Calculated properties

Sr2(CN2)F2 [P-3m1]; r2SCAN shifted to the HSE06 gap; long-wavelength refractive index 1.64; ε∞ 2.70; n(589 nm) 1.67; optical birefringence (λ → ∞) 0.294; 589 nm birefringence 0.319; Abbe number Vd 44
C6H9NO3 [Pca21]; r2SCAN+rVV10 shifted to the HSE06 gap; long-wavelength refractive index 1.59; ε∞ 2.53; n(589 nm) 1.61; optical birefringence (λ → ∞) 0.035; 589 nm birefringence 0.039; Abbe number Vd 59
Rb2K2PuO6 [C2/m]; r2SCAN shifted to the HSE06 gap + SOC; long-wavelength refractive index 1.82; ε∞ 3.30; n(589 nm) 1.90; optical birefringence (λ → ∞) 0.035; 589 nm birefringence 0.058; photon energy at which the direct absorption coefficient reaches 1 μm⁻¹ 2.36 eV
CsHgNpS3 [Cmcm]; r2SCAN+rVV10 shifted to the HSE06 gap; long-wavelength refractive index 2.34; ε∞ 5.47; n(589 nm) 2.55; optical birefringence (λ → ∞) 0.249; 589 nm birefringence 0.515; photon energy at which the direct absorption coefficient reaches 1 μm⁻¹ 2.27 eV
Rb6Pd2O5 [Cm]; r2SCAN shifted to the HSE06 gap; long-wavelength refractive index 2.46; ε∞ 6.05; optical birefringence (λ → ∞) 1.500; 589 nm birefringence 1.225; photon energy at which the direct absorption coefficient reaches 1 μm⁻¹ 1.66 eV; calculated onset energy in excess of the band gap Eg 0.00 eV
Rb3CaSn2Br9 [P-3m1]; r2SCAN+rVV10 shifted to the HSE06 gap; long-wavelength refractive index 2.00; ε∞ 3.99; n(589 nm) 2.16; optical birefringence (λ → ∞) 0.001; 589 nm birefringence 0.005; photon energy at which the direct absorption coefficient reaches 1 μm⁻¹ 2.69 eV
Rb6H4Se [Cmcm]; r2SCAN+rVV10 shifted to the HSE06 gap; long-wavelength refractive index 1.73; ε∞ 2.98; n(589 nm) 1.80; optical birefringence (λ → ∞) 0.027; 589 nm birefringence 0.039; Abbe number Vd 13
K2LaAcS4 [P2/m]; r2SCAN+rVV10 shifted to the HSE06 gap; long-wavelength refractive index 2.11; ε∞ 4.43; n(589 nm) 2.20; optical birefringence (λ → ∞) 0.106; 589 nm birefringence 0.129; Abbe number Vd 16